1. clean InN (112̄0), reaction NH3(g) → NH2* + H* (dissociative adsorption; NH2 goes to the In atom and H to the N atom) at two bonded surface atoms (bare In and bare N), 1.40 nm² cell: r²SCAN+rVV10 Bader net atomic charge on the reacting In atom, transition state 1.56 e, Bader net atomic charge on the reacting H atom, transition state 0.49 e